DFT results

| compound | space group | functional | remark | bulk modulus K [GPa] | experimental value |
|---|---|---|---|---|---|
| NbMoCr3C2 | Cm | r2SCAN | - | 300 | - |
| Sr2Pb2SiGe | Pmn21 | MACE-MPA-0 (machine-learned potential) | - | 38 | - |
| Ti4AgZn | P4/mmm | PET-OMat-S (machine-learned potential) | - | 104 | - |
| CoNi3Cu3 | R3m | EAM (force field) | - | 149 | - |
| HfZrV2C3N | P2/m | PET-OMAD-S (machine-learned potential) | - | 256 | - |
| TaV3Co2 | Fmm2 | MACE-MPA-0 (machine-learned potential) | - | 166 | - |
| Au6Zn8Ga | R-3 | PET-OMAD-S (machine-learned potential) | - | 109 | - |
| LaPdZn | Pnma | PBEsol | - | 84 | - |
| CaZrNbVO8 | I-4m2 | BEEF-vdW | - | 128 | - |
| Ca2Au2Zn | P4/mbm | PET-MAD-S 1.6 (machine-learned potential) | - | 53 | - |
| CaZnO2 | Pnma | PBEsol | - | 113 | - |
| Ir10CoNi | Cm | PET-OMat-S (machine-learned potential) | - | 301 | - |
| K4H3F | I4/mmm | SevenNet-0+D3(BJ) (machine-learned potential) | - | 26 | - |
| GaAl4N5 | I-4 | PET-MAD-S 1.6+D3(BJ) (machine-learned potential) | - | 198 | - |
| V2PtNi8 | C2/m | SevenNet-l3i5 (machine-learned potential) | - | 226 | - |
| MgNiN | P4/mmm | PET-OMat-S (machine-learned potential) | - | 132 | - |
| Sc4ZrTaCo6 | I4/mmm | PBEsol | - | 137 | - |
| Ga2GeTe | I-42d | PET-OMat-S+D3(BJ) (machine-learned potential) | - | 49 | - |
| GaAl4P2As3 | R3m | PET-OMAD-S (machine-learned potential) | - | 73 | - |
| Ag2PdSn | P-6m2 | PET-OMAD-S (machine-learned potential) | - | 99 | - |
| Sc3Zr3MnSb2 | P-62m | PBEsol | doubtful: it relaxed to a cell whose proportions differ from the given one's by over 8% | 89 | - |
| CsRbV2N4 | F-43m | MACE-MPA-0 (machine-learned potential) | - | 107 | - |
| Ba2Pt2Al3 | C2/m | r2SCAN | - | 69 | - |
| B2 CoAl | Pm-3m | PBEsol | - | 194 | bulk modulus 162 GPa (CsCl type) |